Computed values

1. (001) monoclinic indium orthoniobate surface (P2/c), thickness t = 7.8 Å: HSE06@PBE E_vac − E_VBM 7.81 eV
2. PdNi (C2/m), (001) surface, 8.6 Å film: DFT-LDA vacuum work function 5.18 eV